Simulation summary

Within transition-state theory on HSE06-D3(BJ)//r²SCAN+rVV10, the reaction O-H* + HfCp2Me2 → O-Hf(C5H5)Me2* + CpH (HfCp2Me2 = bis(cyclopentadienyl)dimethylhafnium) at a full inhibitor layer of acetic acid (bound by AcOH + OH* → C2H3O2* + H2O; 6.7 per nm²), less one molecule per cell, on amorphous HfO₂ with 6.7 OH/nm² (10 Pa gas pressure, 1.19 nm² cell) (remark: not checked against measurements; a surface atom is drawn up, over an unknown barrier; from a constrained structure, not a true saddle; one patch of a glass that a learned potential made; with estimated vibrations) is found to have a log10 of the surface reaction rate constant relative to the adsorbed state, k in s⁻¹, T = 250 °C of -15.0.
Within transition-state theory on optB88-vdW//r²SCAN+rVV10, the reaction [C2H5S]* + Hf(NMe2)4 → NMe2* + [C2H5S]Hf(NMe2)3 (Hf(NMe2)4 = tetrakis(dimethylamido)hafnium) at a full inhibitor layer of ethanethiol (bound by EtSH → C2H5S* + ½ H2; 6.1 per nm²), less one molecule per cell, on clean (110) surface of tungsten (10 Pa gas pressure, 1.48 nm² cell) (remark: not checked against measurements; from a constrained structure, not a true saddle; with estimated vibrations) is found to have a log10 of the surface reaction rate constant relative to the adsorbed state, k in s⁻¹, T = 250 °C of -7.5.